Simulation summary

| crystal | space group | theory | remark | result |
|---|---|---|---|---|
| lutetium oxyiodide | P4/nmm | r²SCAN+rVV10 | - | distance between the nearest lutetium and oxygen atoms 2.20 Å; distance between the nearest lutetium and iodine atoms 3.30 Å |
| RbCeSe4 | P4/nbm | r²SCAN+rVV10 | - | magnetization 0.066 T |
| PdSnF6 | P-31c | r2SCAN | - | conduction-band effective mass parallel to the ab plane 11 m0; c-axis electron effective mass 22 m0 |
| Zr5Ru4Ga | P4/mmm | r2SCAN | - | lightness in the CIE L*a*b* color space 78; a* coordinate in CIELAB color space 2; CIELAB b* 3; C*_ab 3 |
| CaEu2ReO6 | P2_1/c | r2SCAN | - | E_form -2.8 eV atom⁻¹ |
| YCl3·6H2O | P2/c | r²SCAN+rVV10 | - | Bader volume averaged over Y sites 12.4 Å3; Bader volume averaged over O sites 16.9 Å3; Bader volume averaged over H sites 2.0 Å3; Bader volume averaged over Cl sites 32.2 Å3 |
| V3MoMn2 | P4/mmm | r2SCAN | - | 450 nm reflectance 53 %; 550 nm reflectance 57 %; 633 nm reflectance 59 %; 650 nm reflectance 60 % |
| ScTiCuZn | F-43m | r2SCAN | - | volume-specific absorption cross-section σ_abs/V of a small sphere in H₂O (400–700 nm) 21 μm²/μm³; volume-specific absorption cross-section σ_abs/V of a small sphere in H₂O (700–1350 nm) 7.5 μm²/μm³ |
| Mg2(PO4)Cl | Pna2_1 | r2SCAN | - | incompressibility 82 GPa |
| SrPd4As2 | P4_2/mnm | r2SCAN | - | E_form -0.7 eV atom⁻¹ |
| Rb3MoF6 | P21/c | r²SCAN+U shifted to the HSE06 gap | - | photon energy at which the direct absorption coefficient reaches 1 μm⁻¹ 7.01 eV; computed absorption threshold measured from the band-gap energy 3.04 eV; photon energy at which the direct absorption coefficient reaches 10 μm⁻¹ 8.31 eV; absorption coefficient at 589 nm from direct transitions 0.00 per μm; theoretical maximum power conversion efficiency of a 0.5 μm thick solar cell from direct absorption 0.0 % |
| Ti5TaC5 | C2/m | r2SCAN | - | ⟨q_Bader⟩(Ti) 1.55 e; ⟨q_Bader⟩(Ta) 2.05 e; ⟨q_Bader⟩(C) -1.96 e |
| Nb3Mn8Ga | R3m | r2SCAN | - | shortest Mn–Mn distance 2.43 Å; distance between the nearest niobium and manganese atoms 2.84 Å; distance between the nearest manganese and gallium atoms 2.87 Å |
| ZnCrP2O7 | P-1 | r²SCAN+U | - | CBM effective mass 3.10 m0 |
| BaAg3Si | P4/nmm | r2SCAN | - | C11 77.6 GPa; C12 46.7 GPa; C13 56.8 GPa; C33 84.1 GPa; C44 31.5 GPa; C66 33.5 GPa |
| Mg3NiRh2Zn3 | P-62m | r2SCAN | - | E_form -0.3 eV atom⁻¹ |
| CaRuN3 | P2/m | HSE06 | - | computed band-gap energy 0.0 eV |
| IrPt2Ga8 | C2/m | r2SCAN | - | imaginary part of the dielectric constant due to interband transitions at 3 eV 18; imaginary part of the dielectric constant due to interband transitions at 5 eV 10 |
| HfAlB4 | Immm | r2SCAN | - | imaginary part of the dielectric constant due to interband transitions at 3 eV 13; imaginary part of the dielectric constant due to interband transitions at 5 eV 12 |
| YHfAg6 | Pmm2 | r2SCAN | - | shear modulus 34.8 GPa; Young's modulus 93.7 GPa; transverse contraction ratio 0.35; density 10 g/cm3; bulk modulus under hydrostatic loading 102 GPa; A_U 0.35 |
| CdGaBrCl4 | C2/m | HSE06 | - | computed minimum direct band gap 4.35 eV; computed band-gap energy (incl. SOC) 4.25 eV |
| HfTaAlC | P-6m2 | r2SCAN | - | E_form -0.7 eV atom⁻¹ |
| LiErF4 | I41/a | HSE06 | 4f levels left out | computed minimum direct band gap 10.30 eV |
| Y5Pt6 | Cmmm | r2SCAN | - | imaginary part of the dielectric constant due to interband transitions at 0.5 eV 43; imaginary part of the dielectric constant due to interband transitions at 0.75 eV 38; imaginary part of the dielectric constant due to interband transitions at 1 eV 27; imaginary part of the dielectric constant due to interband transitions at 1.25 eV 21; imaginary part of the dielectric constant due to interband transitions at 1.5 eV 17; imaginary part of the dielectric constant due to interband transitions at 2 eV 15 |